Calculated properties

We ran DFT-PBE on orthorhombic BaMgTi2O6 (space group Pmm2) and found that its formation energy is -2.96 eV per atom.